Relaxed structures from a DFT study of the reaction N-H* + PO(OMe)3 → N-PO(OMe)2* + MeOH (first ligand exchange) on β-Si3N4(0001) with 6.0 NH2 and 6.0 NH per nm²

They can include metastable forms, forms that only their symmetry keeps from distorting, and reference structures, such as a clean host or a free molecule. Many lattices were held, and may come from another functional. Learned potentials proposed many of the starting structures, and made any amorphous part.

A slab (2 C, 50 H, 69 N, 3 O, 1 P and 45 Si atoms), relaxed in r2SCAN+rVV10 with the first 60 atoms held:
170
Lattice="13.1581 0 0 -6.5791 11.3953 0 0 0 27.5" pbc="T T F"
H 10.907 0.976 6
H 6.859 1.361 6
H 1.971 1.461 6
H 4.328 4.775 6
H 0.28 5.159 6
H 8.55 5.26 6
H -2.251 8.573 6
H 6.859 8.958 6
H 1.971 9.058 6
H 4.546 1.866 6.36
H -0.657 2.727 6.36
H 9.269 3.005 6.359
H -2.033 5.664 6.36
H 5.922 6.525 6.36
H 2.689 6.803 6.359
H 4.546 9.463 6.36
H -0.657 10.323 6.36
H -3.89 10.602 6.359
N 8.772 0 7.197
Si 10.487 0.212 7.197
Si 7.731 1.379 7.197
Si 1.52 2.207 7.197
N -0.203 2.392 7.197
N 4.609 2.426 7.197
N 8.752 2.779 7.197
N 2.193 3.798 7.197
Si 3.908 4.011 7.197
Si 1.152 5.177 7.197
Si 8.099 6.006 7.197
N -1.97 6.225 7.197
N 6.376 6.191 7.197
N 2.173 6.577 7.197
N -4.386 7.597 7.197
Si -2.672 7.809 7.197
Si 7.731 8.975 7.197
Si 1.52 9.804 7.197
N -0.203 9.989 7.197
N 4.609 10.023 7.197
N -4.406 10.375 7.197
N 4.386 0 8.649
N 10.985 1.02 8.649
N 1.97 1.372 8.649
N 6.783 1.406 8.649
Si 5.059 1.591 8.649
Si -1.152 2.42 8.649
Si 9.251 3.586 8.649
N -2.193 3.799 8.649
N 4.406 4.818 8.649
N 0.203 5.205 8.649
N 8.549 5.171 8.649
Si -1.52 5.389 8.649
Si 5.427 6.218 8.649
Si 2.672 7.384 8.649
N 4.386 7.597 8.649
N -2.173 8.617 8.649
N 1.97 8.969 8.649
N 6.782 9.003 8.649
Si 5.059 9.188 8.649
Si -1.152 10.017 8.649
Si -3.908 11.183 8.649
Si 10.493 0.201 10.102
Si 7.739 1.391 10.101
Si 1.505 2.208 10.101
N -0.219 2.393 10.095
N 4.615 2.413 10.094
N 8.762 2.792 10.095
N 2.192 3.799 10.13
Si 3.913 3.998 10.1
Si 1.158 5.188 10.102
Si 8.086 6.007 10.101
N -1.96 6.212 10.094
N 6.361 6.19 10.094
N 2.183 6.589 10.095
N -4.386 7.597 10.129
Si -2.665 7.797 10.101
Si 7.739 8.988 10.101
Si 1.505 9.805 10.097
N -0.219 9.988 10.094
N 4.616 10.009 10.095
N -4.4 10.391 10.095
N 2.192 11.393 10.123
N 4.383 0.004 11.645
N 10.992 1.002 11.554
N 1.952 1.38 11.557
N 6.793 1.424 11.551
Si 5.077 1.59 11.556
Si -1.163 2.406 11.559
Si 9.248 3.603 11.557
N -2.191 3.799 11.647
N 4.409 4.802 11.555
N 0.218 5.227 11.559
N 8.534 5.177 11.554
Si -1.504 5.386 11.556
Si 5.42 6.204 11.555
Si 2.673 7.396 11.553
N 4.389 7.596 11.648
N -2.171 8.602 11.554
N 1.948 8.965 11.556
N 6.796 9.017 11.555
Si 5.078 9.184 11.555
Si -1.17 10.008 11.552
Si -3.914 11.202 11.556
N -0.16 2.415 12.942
N 4.576 2.454 12.943
N 8.748 2.736 12.939
N 6.425 6.218 12.936
N -2.015 6.254 12.936
N -0.167 10.02 12.934
N 4.562 10.053 12.933
N -4.405 10.326 12.939
Si 10.476 0.233 13.022
Si 7.721 1.373 13.016
Si 1.536 2.212 13.02
Si 3.902 4.02 13.018
Si 1.144 5.163 13.022
Si 8.12 6.008 13.018
N 2.191 6.529 12.956
Si -2.682 7.825 13.017
Si 7.724 8.963 13.018
Si 1.525 9.842 12.981
N 8.769 0.008 13.121
N 2.196 3.803 13.177
N -4.388 7.6 13.178
H 4.176 1.822 13.637
H 9.503 2.676 13.626
H -0.511 3.073 13.638
H -2.431 5.622 13.621
H 2.993 6.395 13.58
H 6.084 6.897 13.617
H -3.647 10.281 13.621
H -0.507 10.698 13.618
H 4.234 9.425 13.662
H 1.881 7.94 14.277
N 10.862 1.11 14.449
N 6.765 1.259 14.447
N 2.103 1.382 14.427
N 4.332 4.943 14.414
N 0.146 5.105 14.429
N 8.684 5.182 14.425
N -2.241 8.718 14.431
N 6.724 8.895 14.427
N 1.996 8.953 14.418
H 1.782 0.432 14.556
H 11.833 1.304 14.648
H 8.389 4.225 14.566
H 5.311 5.152 14.555
H -0.518 5.857 14.556
H -1.252 8.849 14.605
H 6.093 9.667 14.595
H 6.135 2.021 14.66
H 10.361 0.756 15.261
H 7.319 0.975 15.251
H 2.017 1.917 15.282
H 3.882 4.654 15.273
H 0.651 4.917 15.286
H 8.638 5.717 15.282
H -2.701 8.381 15.268
H 7.218 8.638 15.272
P 1.837 9.471 15.947
H -0.963 10.758 16.134
O 2.212 10.867 16.231
O 0.34 9.156 16.441
O 2.672 8.365 16.732
C -0.502 10.202 16.955
H -1.276 9.71 17.545
H 0.074 10.886 17.58
C 2.689 8.459 18.163
H 3.366 7.684 18.519
H 3.053 9.442 18.474
H 1.686 8.29 18.567
